Simulation summary

Task: estimate the r2SCAN0 result for orthorhombic AgAuCl3Cs2I3 (Fmm2, no. 42).
Answer: calculated band gap 2.33 eV